DFT results

* compacted SiO2 glass, one NH3 molecule, site of lowest insertion energy in one supercell, nearest atom of the unperturbed glass 1.84 Å from its center, tightest contact H–O 1.84 Å, thermal motion neglected: r²SCAN+rVV10 (remark: the glass is a bond-switching model) 7th highest guest harmonic frequency in the frozen-host approximation 880 cm-1, 8th highest guest harmonic frequency in the frozen-host approximation 810 cm-1, 9th highest guest harmonic frequency in the frozen-host approximation 510 cm-1, 10th highest guest harmonic frequency in the frozen-host approximation 360 cm-1, 11th highest guest harmonic frequency in the frozen-host approximation 330 cm-1, 12th highest guest harmonic frequency in the frozen-host approximation 140 cm-1